First-principles data

Formula  Space group  System  measured  Method  Remark  Result
PtEu  P6_3/mmc  -  -  DFT-LDA  -  magnetic moment 3.44 μB per atom
Al4Ga4Se7S  P3m1  -  -  rVV10  -  electron effective mass 0.17 m_0
TaS  P6_3/mmc  -  -  DFT (PBEsol)  -  Debye temperature from elastic constants 401.5 K
SrBaNa2B2O6  C2/m  C2/m order with 40% unlike pairs  -  hybrid DFT (HSE06)  -  calculated bandgap energy 5.47 eV
ZnSe  P63mc  on the lattice of ZnS  unstrained ZnSe (F-43m): hole mass 0.6 m_e (density-of-states)  DFT (r2SCAN)  -  orientationally averaged effective hole mass (harmonic average) 0.323 m_0
Rh6NiCu  C2/m  -  -  MACE-MPA-0 (machine-learned potential)  -  ΔHf 0.03 eV atom⁻¹
GaIn2P2As  I4mm  -  -  revTPSS  -  average DOS within approximately ±0.2 eV of the Fermi level 0.514 states/eV per atom
TiNiCo2  P4/mmm  at 5 GPa  -  AM05  -  average DOS within approximately ±0.2 eV of the Fermi level 0.997 states/eV per atom; mean carrier speed at the Fermi energy 2.317 10⁵ m/s; spin polarisation near the Fermi level -40.96 %; max. atomic spin moment ms 0.835 μB
CuNi2VS4  P-42m  -  -  N12  doubtful: the average over energy may be far from the value at the Fermi level itself, and can even change the other way  average DOS within approximately ±0.2 eV of the Fermi level 0.834 states/eV per atom
BaBiCuTe3  Cmcm  on the lattice of BaYCuTe3  -  B3PW91  -  calculated bandgap energy 1.95 eV
AgPt2La3Mg3  P-62m  -  -  vdW-DF2  -  calculated bandgap energy 0.00 eV
Ga2AsSb  R3m  +1% biaxial strain in the (10-10) plane  unstrained GaAs0.5Sb0.5 (alloy, F-43m): band gap 0.81 eV  DFT-LDA  -  calculated bandgap energy 0.00 eV
TiK2Br4I2  C2/m  at 3 GPa  -  hybrid DFT (HSE06)  -  calculated bandgap energy 2.15 eV
InW3  P4/mmm  -  -  rev-vdW-DF2  -  mean atomic volume 17.1 Å^3/atom
PdRb2H6  Fm-3m  -  -  DFT (r2SCAN)  doubtful  orientationally averaged effective hole mass (harmonic average) 4.000 m_0
Cd2SeTe  P3m1  -  -  DFT-LDA  -  Debye temperature from elastic constants 169.9 K
MgSn3  P4/mmm  -  -  hybrid DFT (HSE06)  -  mean atomic volume 25.6 Å^3/atom
GaTlLi2Se4  I-42m  +4.5% shear strain between [001] and [110]  -  hybrid DFT (HSE06)  -  calculated direct gap Eg,dir 1.541 eV; orientationally averaged effective hole mass (harmonic average) 0.414 m_0; energy difference ΔE with respect to the unstrained lattice 3.049 meV atom⁻¹; τ 0.868 GPa
Pt6CrNb  P4/mmm  -  -  DFT (PBEsol)  -  average DOS within approximately ±0.2 eV of the Fermi level 0.798 states/eV per atom; spin polarisation near the Fermi level 63.03 %; max. atomic spin moment ms 3.126 μB; magnetocrystalline anisotropy energy density (positive for an easy axis) 1.749 MJ/m³; M_orb for the most magnetic atomic species 0.116 μB
Al4GaN5  I4/m  -  -  hybrid DFT (HSE06)  -  calculated direct gap Eg,dir 5.288 eV; orientationally averaged effective hole mass (harmonic average) 0.567 m_0
HgRbNO3Cl2  P6_3/mmc  -  -  hybrid DFT (HSE06)  -  calculated bandgap energy 5.02 eV
In3Al2N3P2  Cm  -  -  PET-OMat-S (machine-learned potential)  without LO-TO splitting  highest optical phonon frequency at Γ 648 cm-1
51R-SiC  -  +3.6% uniaxial strain along [0001], other dimensions held  unstrained SiC (6H): band gap 3.02 eV (at low temperature)  rSCAN  -  calculated bandgap energy 2.24 eV
PtLi2Br6  Fm-3m  -  -  SevenNet-0+D3(BJ) (machine-learned potential)  -  mean atomic volume 26.5 Å^3/atom
GeSn3S7Te  P3m1  -  -  hybrid DFT (HSE06)  -  calculated bandgap energy 0.00 eV
CoAgBi6  R-3  -  -  DFT-LDA  -  average DOS within approximately ±0.2 eV of the Fermi level 0.675 states/eV per atom; stiffness matrix element C11 75.22 GPa; stiffness matrix element C12 76.87 GPa; stiffness matrix element C13 51.38 GPa; stiffness matrix element C33 70.45 GPa; stiffness matrix element C44 23.49 GPa
Rb2Se5  C2/m  on the lattice of K2Se5  -  DFT (r2SCAN)  -  orientationally averaged effective hole mass (harmonic average) 0.462 m_0
Ag3Fe2NiIr  Cm  -  -  DFT (PBEsol)  -  mean atomic volume 14.1 Å^3/atom
Ni2MoW  P4/mmm  -  -  RPA@r2SCAN  -  ΔHf 0.09 eV atom⁻¹
Al5Cu2Ag  Cm  -  -  SOGGA  -  average DOS within approximately ±0.2 eV of the Fermi level 0.293 states/eV per atom
Si3Ge5O16  P1  at 1.5 GPa  -  DFT (PBEsol)  doubtful  orientationally averaged effective hole mass (harmonic average) 3.807 m_0
Cr5Te4  I4/m  on the lattice of Ti5Te4  -  DFT (PBEsol)  doubtful  average DOS within approximately ±0.2 eV of the Fermi level 0.914 states/eV per atom; spin polarisation near the Fermi level -24.00 %; max. atomic spin moment ms 2.474 μB